compound	space group	method	remark	result
LiBH4	P212121	r2SCAN, of the electrons alone, at long wavelengths	-	index of refraction (n) 1.570; refractive index anisotropy (Δn) 0.008
LiMgPt	F-43m	r²SCAN	-	⟨ε_2^inter⟩ (λ = 800–2500 nm) 14.2; average 700–1350 nm optical absorption per particle volume for a small spherical nanoparticle in water 7.7 μm² per μm³; average 400–700 nm optical absorption per particle volume for a small spherical nanoparticle in water 25.4 μm² per μm³
CsRh3S6	P-31m	r²SCAN	the magnetic order is undecided	max. atomic moment 0.27 Bohr magnetons; magnetization 0.00 T; Fermi-level spin polarization magnitude 0.0 %; energy advantage of parallel spin alignment over the best alternative arrangement -1 meV per magnetic atom
Li2SrSi	Pmmn	r²SCAN	-	plasmonic quality factor −ε_1/ε_2 at 800 nm 0.00; optical reflectance for 800 nm light 42 %; visible light transmittance of a film 10 nm thick 21 %; polarization-dependent reflectance difference (800 nm) 10 points